Computed values

1. [VO<sub>2</sub>(O<sub>2</sub>)(OH)]²⁻ in aqueous solution, roughly trigonal bipyramidal, singlet, ligand bound by 2 O; ligand, in any protonation state: peroxide: B3LYP-D4/C-PCM with no outer waters distance from V to the nearest O donor atom of the ligand 1.886 Å, longest bond length from V to the ligand's O 1.914 Å, V–O(oxido) bond length 1.655 Å, V–O<sub>OH</sub> distance 1.908 Å